Task: estimate the RPBE on rescaled r2SCAN geometries result for a suspended 0.49 nm diameter [111]-oriented nanowire of cubic Ta (Im-3m, no. 229) (longitudinal transport at 300 K, 3 atoms per period) (remark: not checked against measurements; functionals differ widely on its moments).
Answer: ballistic conductance for a Fermi level shift of -0.2 eV 3.93 G₀, ballistic conductance for a Fermi level shift of -0.1 eV 3.47 G₀, ballistic conductance for a Fermi level shift of +0.1 eV 3.58 G₀ and ballistic conductance for a Fermi level shift of +0.2 eV 4.04 G₀

Task: estimate the PBEsol + non-self-consistent spin-orbit coupling on rescaled r2SCAN geometries result for a suspended 1.16 nm diameter [100]-oriented nanowire of cubic RhAl (Pm-3m, no. 221) (24 atoms/cell, cell formula Al₁₂Rh₁₂, 300 K, I ∥ wire axis) (remark: not checked against measurements).
Answer: ballistic conductance for a Fermi level shift of -0.2 eV 10.3 G₀, ballistic conductance for a Fermi level shift of -0.1 eV 11.3 G₀, ballistic conductance for a Fermi level shift of +0.1 eV 9.37 G₀ and ballistic conductance for a Fermi level shift of +0.2 eV 9.03 G₀

Q: What does RPBE on rescaled PBEsol geometries give for a suspended 0.43 nm diameter [10-10]-oriented nanowire of hexagonal Co (P6₃/mmc, no. 194) (longitudinal transport at 300 K, 6 atoms per period) (remark: not checked against measurements; a lower magnetic state may have been missed)?
A: The ballistic conductance for a Fermi level shift of -0.2 eV is 1.99 G₀, the ballistic conductance for a Fermi level shift of -0.1 eV is 2.02 G₀, the ballistic conductance for a Fermi level shift of +0.1 eV is 3.77 G₀ and the ballistic conductance for a Fermi level shift of +0.2 eV is 3.58 G₀.

Task: estimate the PBEsol on rescaled r2SCAN geometries result for a suspended 0.48 nm diameter [100]-oriented nanowire of cubic RuAl (Pm-3m, no. 221) (4 atoms/cell, cell formula Al₂Ru₂, 300 K, I ∥ wire axis) (remark: not checked against measurements).
Answer: ballistic Landauer conductance 3.93 G₀, Sharvin conductance per unit area 1.72 ×10¹⁵ S/m², ratio of ballistic conductance per cross-sectional area to that of the bulk 1.34 and (σ/τ)/(σ/τ)_bulk at equal constant τ 1.13

Task: estimate the r2SCAN result for a free-standing 1.32 nm diameter [110] nanowire of Ag (Fm-3m) (23 atoms per repeat, 300 K, current along the wire) (remark: not checked against measurements).
Answer: ballistic Landauer conductance 15.5 G₀, Sharvin conductance per unit area 0.876 ×10¹⁵ S/m², ratio of ballistic conductance per cross-sectional area to that of the bulk 0.966 and (σ/τ)/(σ/τ)_bulk at equal constant τ 0.851

Q: What does PBEsol on rescaled r2SCAN geometries give for a suspended 1.58 nm diameter [111]-oriented nanowire of cubic Al (Fm-3m, no. 225) (longitudinal transport at 300 K, 85 atoms per period) (remark: not checked against measurements)?
A: The ballistic Landauer conductance is 21.0 G₀, the Sharvin conductance per unit area is 0.821 ×10¹⁵ S/m², the ratio of ballistic conductance per cross-sectional area to that of the bulk is 0.556 and the (σ/τ)/(σ/τ)_bulk at equal constant τ is 0.321.

Task: estimate the RPBE on rescaled PBEsol geometries result for a suspended 0.63 nm diameter [100]-oriented nanowire of cubic Pt (Fm-3m, no. 225) (longitudinal transport at 300 K, 8 atoms per period) (remark: not checked against measurements).
Answer: ballistic Landauer conductance 3.28 G₀, Sharvin conductance per unit area 0.798 ×10¹⁵ S/m², ratio of ballistic conductance per cross-sectional area to that of the bulk 0.388 and (σ/τ)/(σ/τ)_bulk at equal constant τ 0.212

Q: What does r2SCAN give for a suspended 0.64 nm diameter [100]-oriented nanowire of orthorhombic NiSi (Pnma, no. 62) (14 atoms/cell, cell formula Ni₇Si₇, 300 K, I ∥ wire axis) (remark: not checked against measurements; partly reconstructed from the ideal cut; magnetic here, unlike the bulk, perhaps spuriously; functionals differ widely on its moments; another spin state competes)?
A: The ballistic conductance for a Fermi level shift of -0.2 eV is 1.44 G₀, the ballistic conductance for a Fermi level shift of -0.1 eV is 1.69 G₀, the ballistic conductance for a Fermi level shift of +0.1 eV is 1.05 G₀ and the ballistic conductance for a Fermi level shift of +0.2 eV is 1.00 G₀.

Q: What does PBEsol on rescaled r2SCAN geometries give for a suspended 0.82 nm diameter [110]-oriented nanowire of cubic Ir (Fm-3m, no. 225) (longitudinal transport at 300 K, 10 atoms per period) (remark: not checked against measurements; functionals differ widely on its moments)?
A: The ballistic conductance for a Fermi level shift of -0.2 eV is 12.0 G₀, the ballistic conductance for a Fermi level shift of -0.1 eV is 12.6 G₀, the ballistic conductance for a Fermi level shift of +0.1 eV is 11.2 G₀ and the ballistic conductance for a Fermi level shift of +0.2 eV is 10.7 G₀.

Q: What does PBEsol on rescaled r2SCAN geometries give for a suspended 0.77 nm diameter [001]-oriented nanowire of tetragonal WSi₂ (I4/mmm, no. 139) (27 atoms/cell, cell formula W₉Si₁₈, 300 K, I ∥ wire axis) (remark: not checked against measurements; the k-mesh may miscount a channel; run without spin, though it may be magnetic)?
A: The ballistic conductance for a Fermi level shift of -0.2 eV is 6.94 G₀, the ballistic conductance for a Fermi level shift of -0.1 eV is 8.10 G₀, the ballistic conductance for a Fermi level shift of +0.1 eV is 5.28 G₀ and the ballistic conductance for a Fermi level shift of +0.2 eV is 4.44 G₀.

Q: What does PBEsol on rescaled r2SCAN geometries give for a suspended 0.63 nm diameter [001]-oriented nanowire of tetragonal MoSi₂ (I4/mmm, no. 139) (18 atoms/cell, cell formula Mo₆Si₁₂, 300 K, I ∥ wire axis) (remark: not checked against measurements)?
A: The ballistic Landauer conductance is 4.56 G₀, the Sharvin conductance per unit area is 1.15 ×10¹⁵ S/m², the ratio of ballistic conductance per cross-sectional area to that of the bulk is 8.20 and the (σ/τ)/(σ/τ)_bulk at equal constant τ is 5.73.

Task: estimate the PBEsol + non-self-consistent spin-orbit coupling on rescaled r2SCAN geometries result for a suspended 0.95 nm diameter [10-10]-oriented nanowire of hexagonal Os (P6₃/mmc, no. 194) (longitudinal transport at 300 K, 24 atoms per period) (remark: not checked against measurements; functionals differ widely on its moments; run without spin, though it may be magnetic).
Answer: ballistic Landauer conductance 5.28 G₀, Sharvin conductance per unit area 0.580 ×10¹⁵ S/m², ratio of ballistic conductance per cross-sectional area to that of the bulk 0.531 and (σ/τ)/(σ/τ)_bulk at equal constant τ 0.111

Task: estimate the r2SCAN result for a free-standing 1.58 nm diameter [100] nanowire of PtAl (P213) (66 atoms per repeat, as Al33Pt33, 300 K, current along the wire) (remark: not checked against measurements; the k-mesh may miscount a channel).
Answer: ballistic conductance for a Fermi level shift of -0.2 eV 4.20 G₀, ballistic conductance for a Fermi level shift of -0.1 eV 4.33 G₀, ballistic conductance for a Fermi level shift of +0.1 eV 3.21 G₀ and ballistic conductance for a Fermi level shift of +0.2 eV 4.10 G₀

Task: estimate the PBEsol on rescaled r2SCAN geometries result for a suspended 1.19 nm diameter [10-10]-oriented nanowire of hexagonal WC (P-6m2, no. 187) (54 atoms/cell, cell formula W₂₇C₂₇, 300 K, I ∥ wire axis) (remark: not checked against measurements; the k-mesh may miscount a channel).
Answer: ballistic conductance for a Fermi level shift of -0.2 eV 2.35 G₀, ballistic conductance for a Fermi level shift of -0.1 eV 2.73 G₀, ballistic conductance for a Fermi level shift of +0.1 eV 2.80 G₀ and ballistic conductance for a Fermi level shift of +0.2 eV 3.06 G₀

Q: What does PBEsol on rescaled r2SCAN geometries give for a suspended 1.57 nm diameter [110]-oriented nanowire of cubic Cu (Fm-3m, no. 225) (longitudinal transport at 300 K, 43 atoms per period) (remark: not checked against measurements)?
A: The ballistic Landauer conductance is 28.6 G₀, the Sharvin conductance per unit area is 1.15 ×10¹⁵ S/m², the ratio of ballistic conductance per cross-sectional area to that of the bulk is 0.971 and the (σ/τ)/(σ/τ)_bulk at equal constant τ is 0.870.

Task: estimate the r2SCAN result for a suspended 0.84 nm diameter [100]-oriented nanowire of cubic RhSi (P2₁3, no. 198) (20 atoms/cell, cell formula Rh₁₀Si₁₀, 300 K, I ∥ wire axis) (remark: not checked against measurements).
Answer: ballistic conductance for a Fermi level shift of -0.2 eV 2.82 G₀, ballistic conductance for a Fermi level shift of -0.1 eV 1.72 G₀, ballistic conductance for a Fermi level shift of +0.1 eV 2.14 G₀ and ballistic conductance for a Fermi level shift of +0.2 eV 2.59 G₀